Within DFT-r2SCAN, the Y-Sc-Au compound YSc2Au (Cmcm, orthorhombic) is found to have a formation energy of -0.47 eV atom⁻¹.
the Ta-Ni-Au compound TaNiAu (Imm2, orthorhombic) was studied in DFT-r2SCAN, where its shear modulus G equals 56.9 GPa, its elastic modulus (E) equals 157 GPa, its Poisson coefficient equals 0.38, its crystal density equals 16.1 g/cm³, its bulk modulus under hydrostatic loading equals 217 GPa and its universal anisotropy index A^U equals 5.9.